Crystal & System & Method & Remark & Initial-state O 1s core-level binding energy shift relative to the O average in the defect-free film [eV] & Initial-state O 1s core-level shift (CLS) from the same atom's binding energy in the pristine structure [eV] \\
\hline
low-density amorphous InGaZnO$_{4}$ (5.53 g/cm³) & O atom (bonded to 1 In and 3 Zn; 2.82 Å from the defect) at interstitial H (charge +1; as a hydroxyl; nearest metals Zn at 2.4 Å, Zn at 2.4 Å, Zn at 2.4 Å, Ga at 2.4 Å and In at 2.7 Å) & r²SCAN & not checked against measurements; a learned potential made the glass; without the cell's charged background, about 0.2 eV higher per unit of positive charge; with the core hole its sign may differ & 0.47 & 0.06 \\